{"compound": "bare, unpassivated (001) surface of the monoclinic polymorph of HfO₂", "system": "surface Hf atom (bonded to 5 O and H; 0.9 Å below the adsorbate-free surface's top heavy atom) beside intact adsorbed GeH4, θ = 0.95 nm⁻²", "method": "r²SCAN on r²SCAN+rVV10 geometries", "remark": "the surface is metastable, as it has a lower form; at best metastable, as a reacted form is lower", "Bader charge of Hf (ground state) [e]": 2.57, "Bader charge of Hf (with the core hole, counting its charge) [e]": 2.69}
{"compound": "HfZrO₄", "space_group": "Pc", "system": "defect pair of a La substitutional on Zr and a La substitutional on Hf, polar orthorhombic phase, Hf and Zr in alternate (001) planes, charge 0, atom: Hf with 7 O at 2.03 to 2.31 Å, 3.6 Å from the defect", "method": "DFT-r2SCAN", "Bader charge of Hf (ground state) [e]": 2.65, "change in the Bader charge of Hf (from the perfect crystal) [e]": -0.01}